Simulation summary

At the Boltzmann transport with scattering in proportion to the density of states (r2SCAN's bands fitted to HSE06's, with spin-orbit coupling) level, CuGeAsS (R3m) (temperature: 300, bands: hse06, doping: 20) shows a S (n-type, 10²⁰ cm⁻³, 300 K, τ ∝ 1/DOS) of -17 μV/K and a S (p = 10²⁰ cm⁻³, T = 300 K, τ⁻¹ ∝ DOS) of 74 μV/K.
According to scattering in proportion to the density of states in r2SCAN with spin-orbit coupling, HfNiGe (No. 62) (temperature: 300, doping: 20) has a S (n-type, 10²⁰ cm⁻³, 300 K, τ ∝ 1/DOS) of 25 μV/K and a S (p = 10²⁰ cm⁻³, T = 300 K, τ⁻¹ ∝ DOS) of 4 μV/K.